According to r²SCAN+rVV10, the removal of one surface atom as SiCl(g) on 4H-SiC(000-1) with each top C singly capped by H, 12.2 H per nm² of which are replaced by Cl (0.98 nm² supercell) (remark: not checked against measurements; a rebuilt layer, which a real surface needn't reach; an upper bound; on the hexagonally stacked one of this polytype's two terraces) has an energy of removal at the most favourable site found, using surface ligands where any are needed of 6.46 eV. According to HSE06//r²SCAN+rVV10, the removal of one surface atom as WO2Br2(g) on initially bare monoclinic WO3 (001) surface after exchanging 5.5 O nm⁻² for 2 Br apiece (1.08 nm² supercell) (remark: not checked against measurements; a rebuilt layer, which a real surface needn't reach; an upper bound) has an energy of removal at the most favourable site found, using surface ligands where any are needed of 0.43 eV. At the rev-vdW-DF2//r²SCAN+rVV10 level, the removal of one surface atom as ZrF(g) on initially bare ZrN(100), after replacing 4.8 N per nm² by 3 F each (0.84 nm² cell) (remark: not checked against measurements; a rebuilt layer, which a real surface needn't reach; an upper bound) shows an energy of removal at the most favourable site found, using surface ligands where any are needed of 5.07 eV. At the RPBE//r²SCAN+rVV10 level, the removal of one surface atom as GeBr(g) on Ge(111), with one H on each top Ge atom, after replacing 0.8 H per nm² by Br (1.25 nm² cell) (remark: not checked against measurements; an upper bound) shows an energy of removal at the most favourable site found, using surface ligands where any are needed of 3.47 eV. At the rev-vdW-DF2//r²SCAN+rVV10 level, the removal of one surface atom as AlCl3(g) on AlN(10-10):NH2,H (one NH2 per top Al, one H per top N) + 8.6 HCl nm⁻² (0.93 nm² supercell) (remark: not checked against measurements; a rebuilt layer, which a real surface needn't reach; an upper bound) shows an energy of removal at the most favourable site found, using surface ligands where any are needed of 3.50 eV. At the HSE06//r²SCAN+rVV10 level, the removal of one surface atom as GeF4(g) on fluorinated (110) surface of rutile GeO2, with initial terminal and bridging F coverages of 5.6 and 5.6 nm⁻², respectively, after substituting 2 F for each of 0.9 O per nm² (1.07 nm² supercell) (remark: not checked against measurements; a rebuilt layer, which a real surface needn't reach; an upper bound; sensitive to the slab's thickness) shows an energy of removal at the most favourable site found, using surface ligands where any are needed of 2.66 eV. According to r²SCAN+rVV10, the removal of one surface atom as TaCl3(g) on Cl-covered Ta(110) at a coverage of 4.3 Cl atoms/nm², starting from the clean surface (0.92 nm² supercell) (remark: not checked against measurements; an upper bound) has an energy of removal at the most favourable site found, using surface ligands where any are needed of 9.82 eV. According to RPBE//r²SCAN+rVV10, the removal of one surface atom as SiBr4(g) on originally adsorbate-free Si(100) with buckled dimer rows in p(2×2) order, with 6.8 HBr nm⁻² added by adsorption (1.18 nm² supercell) (remark: not checked against measurements; a rebuilt layer, which a real surface needn't reach; an upper bound) has an energy of removal at the most favourable site found, using surface ligands where any are needed of 1.42 eV.